Relaxed structures from a DFT study of interstitial Li at the P core of the 30° Shockley partial in InP (F-43m)

They can include metastable forms and reference structures, such as a clean host or a free molecule. Learned potentials proposed many of the starting structures, and made any amorphous part.

The defect in the dipole's cell (In288LiP288, charge -1), relaxed in r2SCAN:
577
Lattice="22.3452 -20.4671 0.9988 21.172 20.4671 -0.9253 0 0 16.707" pbc="T T T"
P 13.01 9.793 -0.403
In 27.556 7.231 -0.254
P 27.523 9.794 -0.255
In 15.436 10.633 -0.273
In 29.92 10.66 -0.344
P 17.895 6.384 -0.227
P 25.151 6.381 -0.194
In 20.312 7.225 -0.191
P 20.288 9.783 -0.204
In 22.7 10.633 -0.2
P 15.467 13.195 -0.245
P 22.707 13.191 -0.158
In 17.89 14.043 -0.166
In 25.112 14.053 -0.197
In 25.221 3.823 -0.134
P 17.961 16.6 -0.069
P 25.134 16.605 -0.105
In 22.941 0.415 0.023
In 20.384 17.471 -0.044
P 13.343 -0.425 0.077
In 27.997 -2.981 0.235
In 13.496 -2.962 0.255
P 30.531 -7.233 0.393
In 11.223 -6.444 0.441
P 32.974 -3.743 0.37
In 32.949 -6.324 0.486
P 11.104 -3.877 0.453
P 8.746 -7.233 0.618
Li 8.756 -4.7 0.632
In 6.32 -2.912 0.758
In 35.414 -2.928 0.854
P 6.514 -0.389 0.943
In 4.146 0.457 0.976
P 42.939 -0.44 1.129
In 40.553 0.426 1.184
P 35.615 -0.396 1.287
P 4.422 3.002 1.258
In 6.888 3.799 1.341
P 6.933 6.371 1.44
In 35.928 3.885 1.523
P 35.975 6.436 1.56
In 9.368 7.198 1.619
P 11.885 2.93 1.742
P 33.521 3.13 1.691
In 31.148 7.301 1.701
P 31.133 9.854 1.731
In 11.796 10.671 1.666
P 9.802 -0.548 1.78
In 14.287 3.82 1.848
P 14.246 6.383 1.766
P 28.766 6.394 1.828
P 16.657 9.787 1.826
In 26.308 10.62 1.846
In 28.828 3.831 1.889
P 21.524 6.373 1.904
In 16.667 7.227 1.851
In 23.934 7.22 1.895
P 23.901 9.776 1.886
In 19.075 10.634 1.883
P 19.096 13.193 1.924
P 26.283 13.176 1.886
In 21.51 14.051 1.94
P 31.263 -0.454 1.978
P 19.179 2.974 1.951
P 26.43 2.972 1.957
In 21.591 3.816 1.967
P 21.57 16.608 2.038
In 23.979 17.488 2.011
P 16.897 -0.421 2.136
P 24.178 -0.443 2.106
In 19.305 0.421 2.109
In 26.576 0.416 2.07
In 12.074 0.389 2.164
P 19.528 -17.482 2.305
In 21.938 -16.619 2.263
P 22.01 -14.061 2.343
In 22 -6.393 2.337
P 21.93 -3.838 2.256
In 17.067 -2.971 2.274
In 24.343 -2.995 2.267
In 33.505 0.662 2.334
In 17.206 -13.192 2.399
In 24.429 -13.212 2.354
P 24.45 -10.652 2.377
P 17.208 -10.638 2.422
In 19.617 -9.793 2.376
In 26.874 -9.815 2.424
P 26.861 -7.254 2.386
P 19.588 -7.238 2.35
In 14.752 -6.376 2.429
P 14.662 -3.823 2.366
P 29.233 -3.841 2.356
In 31.652 -2.952 2.394
In 12.374 -9.783 2.547
In 29.281 -6.4 2.462
P 31.731 -10.688 2.566
P 12.345 -7.224 2.574
P 34.164 -7.218 2.602
In 9.97 -2.872 2.63
In 7.504 -6.462 2.781
In 36.597 -6.399 2.832
P 7.575 -3.889 2.78
P 36.657 -3.839 2.925
In 39.104 -3.009 3.026
P 3.006 -0.423 3.093
In 7.884 0.42 3.055
In 0.609 0.435 3.165
P 39.363 -0.461 3.253
In 36.974 0.37 3.359
P 8.111 2.959 3.46
P 37.099 2.955 3.574
P 10.585 6.318 3.74
In 34.775 7.281 3.656
In 10.574 3.73 3.76
In 32.38 3.993 3.805
P 32.345 6.524 3.793
In 13 7.212 3.835
P 13.008 9.789 3.775
In 29.926 10.652 3.843
In 27.556 7.235 3.92
P 27.524 9.791 3.924
In 15.432 10.637 3.904
P 15.458 13.202 3.932
P 15.527 2.971 3.97
P 30.037 2.97 3.963
In 17.948 3.816 4.026
In 25.216 3.82 4.037
P 17.889 6.375 3.952
P 25.152 6.378 3.98
In 20.306 7.221 3.988
P 20.287 9.78 3.973
In 22.699 10.632 3.98
P 22.709 13.191 4.021
In 17.883 14.044 4.015
In 25.114 14.053 3.997
In 30.123 0.389 4.105
P 22.815 2.968 4.061
P 17.948 16.601 4.12
P 25.182 16.611 4.071
In 20.37 17.47 4.137
P 27.735 -0.453 4.193
P 20.566 -0.436 4.181
In 15.653 0.422 4.218
In 22.963 0.415 4.177
P 23.137 -17.473 4.347
In 20.708 -2.987 4.33
P 13.23 -0.424 4.345
In 18.319 -16.631 4.403
In 25.564 -16.618 4.352
P 25.636 -14.058 4.446
In 20.803 -13.212 4.436
P 23.214 -7.246 4.432
In 18.377 -6.388 4.435
P 25.568 -3.851 4.374
P 18.304 -3.836 4.351
In 27.985 -2.996 4.418
P 18.394 -14.067 4.474
In 28.067 -13.221 4.515
P 20.819 -10.651 4.461
P 28.096 -10.654 4.527
In 16.003 -9.792 4.515
In 23.235 -9.804 4.462
P 15.974 -7.24 4.496
In 25.634 -6.408 4.464
P 32.987 -3.731 4.544
In 13.479 -2.964 4.471
P 13.599 -10.64 4.601
In 30.523 -9.802 4.634
P 30.534 -7.226 4.571
In 11.122 -6.353 4.665
In 32.952 -6.315 4.661
P 11.074 -3.783 4.727
P 8.744 -7.264 4.825
In 6.422 -2.996 4.939
In 35.452 -2.971 5.024
P 6.661 -0.444 5.133
In 33.587 0.656 5.132
In 4.249 0.434 5.183
P 42.897 -0.438 5.3
In 40.503 0.427 5.378
P 4.436 2.99 5.44
P 35.828 -0.472 5.489
In 6.876 3.833 5.526
P 6.929 6.393 5.62
In 35.952 3.893 5.674
P 35.981 6.441 5.727
In 9.367 7.204 5.799
In 11.795 10.673 5.843
P 11.834 2.884 5.933
P 33.563 3.108 5.862
P 14.229 6.356 5.947
In 31.142 7.295 5.905
P 31.133 9.837 5.918
In 14.266 3.787 6.032
In 28.815 3.829 6.03
P 28.759 6.389 6.001
In 16.654 7.212 6.027
P 16.649 9.776 5.999
In 26.31 10.623 6.023
P 19.195 2.976 6.124
P 26.42 2.969 6.129
In 21.604 3.82 6.143
P 21.529 6.376 6.079
In 23.939 7.22 6.068
P 23.904 9.777 6.063
In 19.069 10.625 6.059
P 19.093 13.184 6.097
P 26.3 13.176 6.069
In 21.506 14.047 6.117
P 31.466 -0.382 6.182
P 21.576 16.604 6.205
In 23.989 17.482 6.181
P 16.98 -0.437 6.257
P 24.151 -0.449 6.286
In 19.368 0.424 6.256
In 26.539 0.413 6.265
In 21.929 -16.619 6.441
P 21.926 -3.84 6.431
In 17.109 -2.987 6.44
In 24.338 -2.999 6.444
P 19.516 -17.48 6.482
P 22.006 -14.059 6.521
In 24.425 -13.207 6.532
P 19.586 -7.238 6.526
In 21.997 -6.395 6.514
P 14.723 -3.862 6.514
P 29.258 -3.818 6.53
In 12.099 0.388 6.538
In 17.211 -13.19 6.571
P 17.208 -10.637 6.597
P 24.45 -10.646 6.555
In 19.616 -9.793 6.551
In 26.876 -9.807 6.608
P 26.869 -7.243 6.566
In 14.765 -6.412 6.59
In 29.292 -6.382 6.639
In 31.68 -2.907 6.57
P 31.73 -10.685 6.744
In 12.382 -9.831 6.695
P 12.369 -7.287 6.682
P 34.16 -7.218 6.779
In 7.528 -6.444 6.929
In 9.934 -3.092 6.94
In 36.593 -6.402 7.02
P 7.532 -3.903 7.021
P 36.643 -3.845 7.13
In 39.082 -2.993 7.211
P 2.992 -0.426 7.241
In 0.601 0.436 7.308
In 7.664 0.431 7.344
P 39.3 -0.44 7.459
In 36.911 0.455 7.605
P 8.087 2.958 7.629
P 9.938 -0.629 7.776
P 37.096 3.011 7.762
In 34.769 7.26 7.832
P 10.576 6.314 7.917
In 10.565 3.727 7.965
In 32.363 3.897 7.955
P 32.356 6.45 7.962
In 12.994 7.209 8.014
P 13.005 9.786 7.951
In 29.913 10.644 8.018
P 15.559 2.973 8.139
P 29.997 2.997 8.129
P 17.897 6.387 8.126
In 27.552 7.218 8.099
P 20.286 9.782 8.15
P 27.518 9.774 8.1
In 15.431 10.628 8.081
P 15.462 13.19 8.108
In 30.173 0.449 8.211
P 22.82 2.968 8.241
In 17.97 3.833 8.195
In 25.223 3.819 8.217
P 25.147 6.374 8.158
In 20.314 7.226 8.162
In 22.698 10.631 8.155
P 22.701 13.187 8.199
In 17.884 14.041 8.186
In 25.107 14.043 8.168
P 27.779 -0.437 8.342
P 17.956 16.598 8.282
P 25.141 16.595 8.26
In 20.379 17.469 8.306
P 20.563 -0.435 8.369
In 15.863 0.436 8.361
In 22.958 0.414 8.366
P 23.135 -17.474 8.521
In 25.562 -16.619 8.531
P 18.315 -3.84 8.535
P 25.574 -3.842 8.55
In 20.716 -2.986 8.511
P 13.529 -0.488 8.457
In 18.329 -16.617 8.586
P 25.634 -14.059 8.62
In 20.803 -13.205 8.614
P 20.82 -10.645 8.639
In 23.235 -9.799 8.64
P 23.216 -7.241 8.609
In 18.375 -6.394 8.613
In 25.636 -6.4 8.641
In 13.556 -3.04 8.625
In 27.994 -2.983 8.588
P 18.393 -14.056 8.653
In 28.066 -13.228 8.708
P 28.093 -10.66 8.709
In 15.996 -9.805 8.694
P 15.972 -7.252 8.675
P 30.529 -7.229 8.749
P 32.973 -3.741 8.724
P 13.591 -10.657 8.778
In 30.519 -9.804 8.813
In 11.187 -6.569 8.82
In 32.948 -6.322 8.839
P 11.237 -4.061 8.85
P 8.746 -7.284 8.986
In 6.362 -2.988 9.131
In 35.413 -2.926 9.206
P 6.432 -0.443 9.371
In 4.09 0.453 9.395
P 42.922 -0.441 9.461
In 40.539 0.429 9.525
P 35.615 -0.393 9.637
P 4.412 2.996 9.628
In 6.878 3.793 9.73
P 6.928 6.363 9.807
In 35.926 3.884 9.876
P 35.971 6.435 9.914
P 9.997 -0.652 10.028
P 33.519 3.128 10.047
In 9.363 7.196 9.983
In 11.793 10.67 10.02
P 11.9 2.909 10.086
P 14.247 6.378 10.119
In 31.147 7.278 10.057
P 31.137 9.821 10.083
In 14.306 3.816 10.201
In 28.826 3.821 10.243
P 28.763 6.381 10.182
In 16.668 7.226 10.205
In 23.941 7.225 10.247
P 16.653 9.785 10.179
P 23.908 9.781 10.239
In 19.072 10.631 10.237
In 26.315 10.631 10.193
P 26.315 13.184 10.236
P 31.26 -0.454 10.333
P 19.198 2.979 10.301
P 26.427 2.967 10.311
In 21.605 3.825 10.318
P 21.532 6.38 10.256
P 19.087 13.189 10.277
In 21.499 14.045 10.294
In 26.575 0.412 10.425
P 21.555 16.6 10.391
In 23.964 17.475 10.366
P 17.008 -0.433 10.481
P 24.176 -0.443 10.462
In 12.276 0.388 10.482
In 19.388 0.43 10.46
In 21.931 -16.616 10.618
P 21.93 -3.836 10.613
In 17.126 -2.985 10.626
In 24.343 -2.994 10.622
P 19.522 -17.48 10.659
P 22.004 -14.058 10.697
In 24.423 -13.21 10.71
P 24.446 -10.65 10.732
In 19.613 -9.793 10.729
P 26.857 -7.253 10.744
P 19.587 -7.237 10.705
In 21.998 -6.392 10.691
P 14.746 -3.87 10.718
P 29.23 -3.84 10.711
In 31.649 -2.952 10.749
In 33.504 0.661 10.689
In 17.203 -13.193 10.754
P 17.204 -10.639 10.778
In 26.87 -9.815 10.789
In 14.774 -6.419 10.775
In 29.278 -6.399 10.818
P 31.727 -10.691 10.92
In 12.393 -9.863 10.896
P 12.394 -7.329 10.909
In 10.002 -3.109 10.86
P 34.161 -7.22 10.955
In 7.542 -6.417 11.079
In 36.594 -6.4 11.184
P 7.578 -3.874 11.169
P 36.653 -3.84 11.277
In 39.1 -3.009 11.377
In 7.882 0.338 11.401
P 2.908 -0.437 11.456
In 0.54 0.441 11.516
P 39.358 -0.46 11.601
In 36.97 0.372 11.711
P 8.16 2.89 11.795
P 37.095 2.957 11.93
In 34.778 7.267 12.023
In 10.613 3.71 12.133
P 10.59 6.304 12.086
P 13.007 9.788 12.127
In 32.379 3.988 12.164
P 32.346 6.518 12.154
In 13.001 7.211 12.189
In 29.924 10.646 12.179
P 15.555 2.978 12.318
P 30.035 2.968 12.32
P 17.899 6.384 12.304
P 25.152 6.378 12.334
In 20.314 7.226 12.34
In 27.556 7.231 12.271
P 20.289 9.783 12.325
P 27.524 9.786 12.272
In 15.43 10.637 12.258
In 22.701 10.633 12.33
P 15.454 13.201 12.285
In 25.111 14.051 12.326
P 22.817 2.97 12.417
In 17.967 3.827 12.374
In 25.217 3.82 12.392
P 22.707 13.189 12.37
In 17.878 14.043 12.369
P 25.171 16.602 12.425
In 15.765 0.429 12.532
In 22.973 0.417 12.543
In 30.121 0.387 12.462
P 17.938 16.6 12.473
In 20.358 17.469 12.489
P 27.731 -0.452 12.552
P 13.393 -0.448 12.615
P 20.579 -0.433 12.562
P 23.124 -17.471 12.703
In 25.555 -16.614 12.719
P 18.317 -3.836 12.728
P 25.564 -3.848 12.732
In 20.718 -2.985 12.696
In 18.313 -16.628 12.757
P 18.389 -14.064 12.831
P 25.631 -14.055 12.8
In 20.798 -13.208 12.791
P 20.814 -10.648 12.818
In 23.23 -9.801 12.817
P 23.209 -7.243 12.789
In 18.383 -6.389 12.796
In 25.63 -6.405 12.82
In 13.513 -2.998 12.775
In 27.983 -2.996 12.774
In 28.069 -13.238 12.89
P 28.096 -10.667 12.886
In 16.005 -9.796 12.878
P 15.982 -7.246 12.863
P 30.532 -7.229 12.924
P 32.986 -3.731 12.898
P 13.605 -10.657 12.978
In 30.521 -9.805 12.991
In 11.169 -6.445 12.969
In 32.951 -6.317 13.015
P 11.152 -3.915 12.968
P 8.757 -7.274 13.136
In 6.387 -2.94 13.258
In 35.452 -2.971 13.378
P 6.55 -0.415 13.478
In 4.179 0.431 13.511
In 33.589 0.654 13.488
P 42.867 -0.439 13.664
In 40.481 0.427 13.737
P 35.832 -0.472 13.844
P 4.435 2.983 13.791
In 6.912 3.744 13.887
In 35.952 3.894 14.036
P 6.942 6.331 13.971
P 35.981 6.442 14.098
In 9.368 7.187 14.149
P 9.805 -0.57 14.183
P 33.563 3.106 14.22
In 11.793 10.668 14.195
P 11.892 2.91 14.276
P 14.247 6.377 14.295
In 31.141 7.304 14.26
P 31.133 9.852 14.267
In 14.292 3.811 14.379
In 28.815 3.833 14.386
P 21.53 6.377 14.434
P 28.76 6.395 14.356
In 16.666 7.226 14.379
In 23.94 7.221 14.422
P 16.655 9.786 14.352
P 23.904 9.778 14.416
In 19.075 10.631 14.412
In 26.311 10.621 14.367
P 26.291 13.175 14.408
P 31.467 -0.383 14.537
P 19.193 2.978 14.481
P 26.42 2.972 14.485
In 21.602 3.821 14.498
P 19.095 13.188 14.45
In 21.507 14.048 14.466
In 23.972 17.486 14.519
P 16.962 -0.427 14.643
In 19.354 0.427 14.631
In 26.538 0.416 14.626
P 21.566 16.603 14.557
P 24.149 -0.445 14.655
In 12.074 0.357 14.672
P 19.508 -17.48 14.836
In 21.92 -16.616 14.795
P 21.925 -3.838 14.799
In 17.092 -2.977 14.802
In 24.337 -2.996 14.805
P 22.002 -14.057 14.874
In 17.21 -13.188 14.932
In 24.42 -13.204 14.886
P 24.449 -10.644 14.907
In 19.615 -9.79 14.911
P 19.584 -7.235 14.891
P 26.869 -7.243 14.918
In 14.772 -6.391 14.948
In 21.996 -6.392 14.874
P 14.698 -3.841 14.883
P 29.259 -3.818 14.884
In 31.68 -2.908 14.925
P 17.207 -10.634 14.963
In 26.876 -9.807 14.96
P 12.38 -7.278 15.047
In 29.292 -6.383 14.992
In 9.956 -2.923 15.029
P 31.729 -10.697 15.094
In 12.387 -9.824 15.067
P 34.159 -7.222 15.132
In 7.507 -6.447 15.201
P 7.542 -3.873 15.347
In 36.592 -6.404 15.374
P 36.642 -3.846 15.485
In 39.081 -2.994 15.568
P 2.957 -0.427 15.588
In 7.971 0.333 15.659
In 0.58 0.44 15.666
P 39.302 -0.442 15.827
In 36.913 0.452 15.965
P 8.146 2.909 16.001
P 37.098 3.007 16.119
In 34.767 7.28 16.199
In 10.593 3.73 16.301
In 32.365 3.907 16.31
P 10.59 6.32 16.265
P 32.355 6.462 16.318
In 13.003 7.217 16.363
P 15.545 2.978 16.496
P 29.999 3.003 16.484
In 30.176 0.454 16.565
P 22.816 2.97 16.598
In 17.956 3.827 16.551
P 20.539 -0.431 16.745
P 27.784 -0.435 16.697
In 15.724 0.427 16.706
P 23.134 -17.471 16.869
In 18.329 -16.619 16.942
In 25.564 -16.614 16.872
P 18.29 -3.828 16.904
P 25.578 -3.841 16.905
In 20.698 -2.983 16.873
P 18.396 -14.058 17.01
P 25.636 -14.056 16.968
In 20.805 -13.206 16.971
In 28.075 -13.24 17.041
P 20.823 -10.647 16.994
In 23.237 -9.799 16.994
P 15.959 -7.231 17.045
P 23.219 -7.242 16.964
In 18.367 -6.383 16.976
In 25.638 -6.399 16.993
P 28.097 -10.669 17.054
In 15.993 -9.787 17.055
P 13.585 -10.631 17.157
In 30.522 -9.809 17.162
